Computed values

rhombohedral AgNO3 (No. 160) by r2SCANh, of the electrons alone, at long wavelengths => birefringence magnitude 0.300, index of refraction 1.758 [observed: AgNO3 (Pbca): refractive index 1.744 (293 K)]
CaDy2S4 (I-42d) by HSE06, of the electrons alone, at long wavelengths => birefringence magnitude 0.003, index of refraction 2.562
cubic ZrSb12O20 (No. 197) by r2SCANh, of the electrons alone, at long wavelengths => birefringence magnitude 0.000, index of refraction 2.338
orthorhombic Ca2Nb2O7 (No. 63) by r2SCANh, of the electrons alone, at long wavelengths => birefringence magnitude 0.088, index of refraction 2.076 [observed: Ca2Nb2O7 (P21): refractive index 1.97 (single crystal, least principal value)]
monoclinic Ca3AlN3 (No. 14) by r2SCAN, of the electrons alone, at long wavelengths => birefringence magnitude 0.040, index of refraction 2.296
monoclinic Ca2ScNbO6 (No. 14) by r2SCANh, of the electrons alone, at long wavelengths => birefringence magnitude 0.018, index of refraction 2.070
hexagonal TmAl3C3 (No. 194) by HSE06, of the electrons alone, at long wavelengths => birefringence magnitude 0.159, index of refraction 3.011
K3InP2 (Ibam) by HSE06, of the electrons alone, at long wavelengths => birefringence magnitude 0.283, index of refraction 2.364